Simulation summary

Task: estimate the DFT-r2SCAN result for Sc₂CH₂ [P3̄m1].
Answer: states at the Fermi level 0.10 per eV per atom

Task: estimate the DFT-HSE06 result for C5H6Cl2HgI2N2 [P-1].
Answer: theoretical band gap 4.1 eV

Task: estimate the DFT-r2SCAN result for Cu₇P (copper phosphide) [Fm3̄m].
Answer: unscreened plasma energy of free electrons 5.52 eV, lowest plasmon 15.05 eV, plasmonic quality −ε1/ε2 at 633 nm 1.2, sunlight absorbed by an opaque piece 24 %, daylight through a 10 nm film 27 % and mean interband ε2 from 800 to 2500 nm 68

Q: What does DFT-r2SCAN give for PdGeIrO₆ [P3̄1c]?
A: The resistivity times mean free path along worst axis is 45.4 ×10⁻¹⁶ Ω m² and the spin polarisation of current is -100 %.

Task: estimate the DFT-r2SCAN result for GdB₆ (gadolinium boride) [Pm3̄m].
Answer: interband ε2 (3 eV) 4.5 and interband ε2 (5 eV) 8.2

Q: What does r2SCAN+rVV10 give for SnLi₂GeSe₄ [Cm]?
A: The electrons per atom (filled shells, Se 4p) is 4.7 and the band centre from the valence band top (filled shells, Se 4p) is -2.25 eV.

Q: What does DFT-HSE06 give for MgMo₂O₁₀P₂ [P1]?
A: The theoretical least direct gap is 1.61 eV.

Task: estimate the r2SCAN+rVV10 result for C₁₂H₁₆Br₂N₂Na₂O₇S₂ [C2].
Answer: elastic constant (C11) 25.5 GPa, elastic constant (C12) 8.9 GPa, elastic constant (C13) 7.2 GPa, elastic constant (C22) 31.4 GPa, elastic constant (C23) 13.8 GPa and elastic constant (C33) 21.2 GPa

Q: What does DFT-r2SCAN give for CaNi₃B₂ (calcium nickel boride) [P6₄22]?
A: The states at the Fermi level is 0.30 per eV per atom.

Task: estimate the r2SCAN+U+rVV10 result for RbBiMnCl6 [P-31c].
Answer: field gradient Vzz (Rb) -1.26 ×10²¹ V/m², field gradient's asymmetry (Rb) 0.00, quadrupole coupling size (Rb) 4.06 MHz, highest NQR line (Rb) 2.03 MHz, field gradient Vzz (Bi) 1.99 ×10²¹ V/m² and field gradient's asymmetry (Bi) 0.00

Task: estimate the DFT-r2SCAN result for PdZn₈ intermetallic [I4/mmm].
Answer: field gradient Vzz (Pd) 1.22 ×10²¹ V/m², field gradient's asymmetry (Pd) 0.00, quadrupole coupling size (Pd) 19.5 MHz and highest NQR line (Pd) 5.86 MHz

Task: estimate the DFT-r2SCAN result for YAlTiO₅ (yttrium aluminum titanium oxide) [Pbam].
Answer: shear modulus 92.5 GPa, Young's modulus 239 GPa, Poisson ratio 0.29, density 4.63 g/cm³, hydrostatic bulk modulus 185 GPa and universal anisotropy index 0.22